crystal & symmetry & system & theory & calculated largest energy gap near the Fermi level [eV] & calculated gap between the highest occupied and lowest unoccupied levels [eV] \\
\hline
triclinic ordered In0.5Ga0.5Se0.75Te0.25 & P1, no. 1 & - & r2SCAN meta-GGA & 0.912 & 0.912 \\
rhombohedral Cs3Rb2CuSb2 & R-3m, no. 166 & - & HLE16 & 1.799 & 1.799 \\
monoclinic InAl5P2Sb4 & Cm, no. 8 & - & HSEsol & 1.070 & 1.070 \\
monoclinic NbVO5 & P2_1/m, no. 11 & Ta at the vanadium position (Ta_V), Ta doping level: 25% & HSE06 hybrid DFT & 3.351 & 3.351 \\